Calculated properties

## orthorhombic BaGeO3
r2SCAN results
mean linear thermal expansivity at 100 K: 9.4 ppm/K
mean linear thermal expansivity at 200 K: 12.3 ppm/K
mean linear thermal expansivity at 300 K: 13.4 ppm/K
mean linear thermal expansivity at 400 K: 13.9 ppm/K
mean linear thermal expansivity at 500 K: 14.2 ppm/K
mean linear thermal expansivity at 700 K: 14.5 ppm/K